- diamond-cubic Ge in Fd-3m, N on Ge's site next to S on Ge's site, at the measured lattice, charge +1, atom: N with 3 Ge at 1.94 to 1.95 Å, part of the defect: PBEsol ΔSCF on r²SCAN geometries (remark: such values missed their lab check; one k-point can split like atoms by about 0.3 eV; less sure, as charge may have moved towards the hole) N 1s binding energy minus that of nitrogen substituting for germanium in charge state -1 0.51 eV
- bare NiAl (110) substrate, N atom (bonded to 2 C and Si, and to Al of the surface) of intact adsorbed SiH3(NMe2), coverage 1.08 per nm²: r²SCAN ΔSCF on r²SCAN+rVV10 geometries (remark: not checked against measurements) core-level N 1s binding-energy shift (relative to N bonded to 2 C and Si in gaseous SiH3(NMe2), after adding the adsorbate-free surface's work function) -0.25 eV, initial-state part of the N 1s shift (relative to N bonded to 2 C and Si in gaseous SiH3(NMe2), after adding the adsorbate-free surface's work function) 2.39 eV, final-state (screening) part of the N 1s shift (relative to N bonded to 2 C and Si in gaseous SiH3(NMe2), after adding the adsorbate-free surface's work function) -2.64 eV
- bare TiN(100), N atom (bonded to 2 C and Si, and to Ti of the surface; one of 2 alike) of intact adsorbed SiMe2(NMe2)2, coverage 0.86 per nm²: RPBE ΔSCF on r²SCAN+rVV10 geometries (remark: not checked against measurements; the hole is probably overscreened in this small cell) ΔBE(N 1s) vs. N bonded to 2 C and Si in Me2Si(NMe2)2(g) after adding Φ of the adsorbate-free surface -0.27 eV
- hydroxylated monoclinic HfO2(-111) surface (2.3 terminal OH/nm², 2.3 bridging OH/nm²), N atom (in C9H24HfN3O3; bonded to 2 C and Hf, and to Hf of the surface; one of 2 alike) of the adsorbed product of the step O-Hf(NEtMe)3* + O3 → O-Hf(NEtMe)2(NMeCHMe-OOOH)* (earlier: Hf(NEtMe)4 binds at O-H and loses NEtMe as HNEtMe), coverage 0.76 per nm²: r²SCAN ΔSCF on r²SCAN+rVV10 geometries (remark: not checked against measurements; the product may have lower forms) XPS chemical shift of N 1s referenced to N bonded to 2 C and one Hf in TEMAHf vapor 0.45 eV, N 1s BE shift due to initial-state effects, relative to N coordinated by 2 C and Hf in gas-phase TEMAH 1.46 eV, relaxation contribution to the N 1s chemical shift, referenced to N bonded to 2 C and one Hf in the free Hf(NEtMe)4 molecule -1.01 eV
- bare CoSi2(111), ending in a Si-Co-Si trilayer, N atom (bonded to 2 C and Hf, and to Si of the surface; one of 3 alike) of intact adsorbed Hf(NEtMe)4, coverage 0.91 per nm²: RPBE ΔSCF on r²SCAN+rVV10 geometries (remark: not checked against measurements) core-level N 1s binding-energy shift (relative to N bonded to 2 C and Hf in gaseous Hf(NEtMe)4, after adding the adsorbate-free surface's work function) 1.25 eV
- BN in F-43m, Si on B's site next to a vacancy of N, charge +2, atom: N with 3 B at 1.56 to 1.59 Å and 1 Si at 1.74 Å, 1.7 Å from the defect: PBEsol ΔSCF on r²SCAN geometries (remark: such values missed their lab check) N 1s core-level shift relative to the perfect crystal 1.25 eV
- amorphous SiO2 with 4.1 OH per nm², N atom (in C4H12NSi; bonded to 2 C and Si; accepting an H bond from O) of the adsorbed product of the step O-H* + SiMe2(NMe2)2 → O-SiMe2(NMe2)* + HNMe2, coverage 0.69 per nm²: r²SCAN ΔSCF on r²SCAN+rVV10 geometries (remark: not checked against measurements; one small patch, and a learned potential made the glass; the surface is metastable, as it has a lower form; the product may have lower forms) N 1s binding energy shift relative to N bonded to 2 C and one Si in gas-phase SiMe2(NMe2)2 0.98 eV, N 1s core-electron binding-energy shift excluding final-state effects, relative to N coordinated by 2 C and Si in gas-phase SiMe₂(NMe₂)₂ 1.66 eV, final-state screening contribution to the N 1s core-level shift vs N bound to 2 C and one Si in gaseous bis(dimethylamino)dimethylsilane -0.68 eV
- hydroxylated anatase TiO2(001), with 4.7 terminal OH per nm², N atom (in C6H6N; bonded to H and C, and to Ti of the surface) of the adsorbed product of the step OH* + aniline → NHPh* + H2O, coverage 0.78 per nm²: PBEsol ΔSCF on r²SCAN+rVV10 geometries (remark: not checked against measurements; the real surface's full reconstruction is left out; the product may have lower forms) ΔE_B(N 1s) relative to N bound to 2 H and C in aniline vapor -2.27 eV
- β-N4Si3, pair made of a nitrogen vacancy and a silicon-on-nitrogen antisite (VN–SiN), charge 0, on the N site with 3 Si at 1.73 Å and the N site with 3 Si at 1.73 to 1.74 Å, atom: N with 3 Si at 1.72 to 1.73 Å, 4.9 Å from the defect: r²SCAN ΔSCF (remark: such values missed their lab check) N 1s XPS chemical shift vs. the equivalent site in the defect-free crystal -0.14 eV, N 1s XPS chemical shift vs. the mean of all nitrogen sites in the defect-free crystal -0.04 eV, initial-state contribution to the N 1s core-level shift relative to the same site in the perfect crystal -0.17 eV, ΔE_B(N 1s) due to final-state effects (vs. the same site in the pristine host) 0.03 eV
- SiO2/Si3N4 stack (structure 2), N atom (bonded to 1 H at 1.01 Å and 2 Si at 1.69 to 1.71 Å; 1.0 Å into the amorphous Si3N4 from the interface) in a stack: HSE06 ΔSCF (remark: atoms' shifts narrowly missed their lab check; one small model of the interface) core-level shift (CLS) of N 1s from its mean binding energy at interior sites of the amorphous Si3N4 0.60 eV
- wurtzite GaN, yttrium on the gallium site (YGa), charge 0, atom: N with 4 Ga at 1.98 to 1.99 Å and 1 Y at 3.09 Å, 3.1 Å from the defect: r²SCAN ΔSCF (remark: such values missed their lab check) N 1s core-level shift relative to the perfect crystal 0.14 eV, N 1s initial-state CLS vs. defect-free bulk 0.24 eV, final-state term of the N 1s CLS (referenced to the defect-free bulk) -0.10 eV
- adsorbate-free Mo (110) facet, N atom (in C6H16NSi; bonded to 2 C and Si) of reacted SiH3(NiPr2) (split into C6H16NSi (on Mo) and H (on Mo)), coverage 0.89 per nm²: r²SCAN ΔSCF on r²SCAN+rVV10 geometries (remark: not checked against measurements; other products may be lower) N 1s core-level shift (CLS) referenced to N coordinated by 2 C and Si in gas-phase SiH3(NiPr2), aligned to the vacuum level by adding the adsorbate-free surface's work function -1.05 eV, initial-state part of the N 1s shift (relative to N bonded to 2 C and Si in gaseous SiH3(NiPr2), after adding the adsorbate-free surface's work function) 1.18 eV, final-state (screening) part of the N 1s shift (relative to N bonded to 2 C and Si in gaseous SiH3(NiPr2), after adding the adsorbate-free surface's work function) -2.23 eV
- nitrided SiO2/Si(001), N atom (bonded to 3 Si at 1.71 to 1.83 Å; 3.4 Å from the defect's centre; 0.4 Å into the amorphous SiO2 from the interface) at a Si dangling bond (backed by three Si) (charge -1; 1.0 Å into the Si from the interface) in a stack: PBEsol ΔSCF on HSE06 geometries (remark: atoms' shifts narrowly missed their lab check; one small model of the interface) ΔE_B(N 1s) relative to the same atom in the defect-free system -0.48 eV, N 1s chemical shift due to initial-state effects, relative to the same atom in the defect-free system -0.47 eV, screening part of the defect-induced N 1s core-level shift (same atom, with vs. without the defect) -0.01 eV
- amorphous Al2O3 with 7.2 OH per nm², N atom (bonded to H, and to O and 2 Al of the surface) of intact adsorbed NH, coverage 0.90 per nm²: PBEsol ΔSCF on r²SCAN+rVV10 geometries (remark: not checked against measurements; one small patch, and a learned potential made the glass; the surface is metastable, as it has a lower form; at best metastable, as a reacted form is lower; a bond of the surface opens) E_B(N 1s) − E_B(N 1s of N bonded to 3 H in gas-phase NH3) -0.85 eV
- Si4O5N2 film on the Si(001) substrate, N atom (bonded to 3 Si at 1.69 to 1.78 Å; 0.6 Å into the Si from the interface) in a stack: PBEsol ΔSCF on HSE06 geometries (remark: atoms' shifts narrowly missed their lab check; one small model of the interface; includes this model's interface dipole) core-level shift (CLS) of N 1s from its mean binding energy at interior sites of the amorphous Si4O5N2 -0.87 eV, N 1s binding energy shift without final-state screening, measured from the average line inside the amorphous Si4O5N2 -0.01 eV, total minus initial-state N 1s core-level shift (both relative to the mean line inside the amorphous Si4O5N2) -0.86 eV
- SiO2 on the polar planes of Al0.25Ga0.75N, N atom (bonded to 4 Ga at 1.94 to 1.99 Å; 1.3 Å into the Al0.25Ga0.75N from the interface at the metal face (0001) of Al0.25Ga0.75N) in a stack: PBEsol ΔSCF on HSE06 geometries (remark: atoms' shifts narrowly missed their lab check; one small model of the interface) ΔE_B(N 1s) referenced to the average line position inside the Al0.25Ga0.75N -0.06 eV, initial-state component of the nitrogen 1s chemical shift from the mean peak position inside the Al0.25Ga0.75N -0.03 eV, electronic relaxation contribution to the N 1s BE shift from the average over interior nitrogen atoms of the Al0.25Ga0.75N -0.03 eV